| compound | symmetry | theory | cell volume per atom [Å3/atom] |
|---|---|---|---|
| Rb2GeClIBr2 | Immm | PBEsol+D3(BJ) | 34.9 |
| ordered Hf0.5Ti0.5Rh3In2 | Amm2, #38 | MACE-MPA-0 (machine-learned potential) | 16.7 |
| Bi3SbS2Se4 | Pm, #6 | rVV10 | 28.5 |
| ordered Cs1.5Rb0.5Te0.5S0.5Se2 | Cm, #8 | HSE06 | 39.6 |